Simulation summary

Task: estimate the PET-OMAD-S (machine-learned potential) result for Zn₄SiGe₃As₈ (space group C2).
Answer: atomic volume 22 A^3/atom